{"formula": "β-Si3N4(0001) with NH2 at 6.0 × 10¹⁴ cm⁻² and NH at 6.0 × 10¹⁴ cm⁻²", "case": "reaction N-Ta(NtBu)(NEt2)2* + N2H4 → N-Ta(NtBu)(NEt2)(NHNH2)* + HNEt2 (co-reactant's ligand exchange; following N-H* + Ta(NtBu)(NEt2)3 → N-Ta(NtBu)(NEt2)2* + HNEt2; the grafted Ta is bonded to one NH of the surface), 1.50 nm² cell", "xc": "transition-state theory on HSE06-D3(BJ)//r2SCAN+rVV10", "remark": "r2SCAN+rVV10 missed its lab check on barriers; a higher saddle may lie on the way", "log10 of the rate constant (s⁻¹) for reaction from the adsorbed state at 300 °C": 3.2, "log10 of the rate constant (s⁻¹) for reaction from the adsorbed state at 400 °C": 4.4}
{"formula": "α-cristobalite SiO2(101) with a single-silanol surface concentration of 4.9 × 10¹⁴ cm⁻²", "case": "reaction O-Sn(NMe2)3* + H2S → O-Sn(NMe2)2(SH)* + HNMe2 (co-reactant's ligand exchange; following O-H* + Sn(NMe2)4 → O-Sn(NMe2)3* + HNMe2; the grafted Sn is bonded to one O of the surface), 1.63 nm² cell", "xc": "transition-state theory on HSE06-D3(BJ)//r2SCAN+rVV10 with a CCSD(T) cluster correction", "remark": "r2SCAN+rVV10 missed its lab check on barriers; this method's largest rise lies between other states", "base-10 logarithm of the rate constant (in s⁻¹) for surmounting the barrier from an intermediate at 100 °C": 9.5, "base-10 logarithm of the rate constant (in s⁻¹) for surmounting the barrier from an intermediate at 200 °C": 10.1, "base-10 logarithm of the rate constant (in s⁻¹) for surmounting the barrier from an intermediate at 300 °C": 10.5, "base-10 logarithm of the rate constant (in s⁻¹) for surmounting the barrier from an intermediate at 400 °C": 10.8}
{"formula": "clean InP(110)", "case": "reaction H2S(g) → SH* + H* (dissociative adsorption; SH goes to the In atom and H to the P atom) at two top atoms that face each other across a trough (bare In and bare P), 1.47 nm² cell", "xc": "transition-state theory on r2SCAN+rVV10", "remark": "this method missed its lab check on barriers", "log10 of the rate constant (s⁻¹) for reaction from the adsorbed state at 400 °C": 11.8, "log10 of the rate constant (s⁻¹) for reaction from the adsorbed state at 550 °C": 11.9, "log10 of the rate constant (s⁻¹) for reaction from the adsorbed state at 700 °C": 12.1}
{"formula": "GaN(0001) with H background coverage around the reaction site", "case": "reaction B(C2H5)3(g) + NH2* → NH(B(C2H5)2)* + C2H6(g) (exchange with a surface group; the two bonds swap partners) at a surface Ga atom, H on three top atoms in four, a neighbouring Ga bears H, 1.05 nm² cell", "xc": "transition-state theory on ωB97M-V//r2SCAN+rVV10", "remark": "not checked against measurements; the surface rearranged as it relaxed", "common logarithm of the rate constant in s⁻¹ for going from an intermediate over the barrier at 700 °C": 4.8, "common logarithm of the rate constant in s⁻¹ for going from an intermediate over the barrier at 900 °C": 6.4, "common logarithm of the rate constant in s⁻¹ for going from an intermediate over the barrier at 1100 °C": 7.5}